Simulation summary

SnTaVS6 (#162)
functional: TM
remark: not the ground state
density of states within about 0.4 eV of the Fermi energy: 0.453 states/eV per atom
spin polarization near EF: 54.37 %
max. atomic spin moment ms: 1.182 Bohr magnetons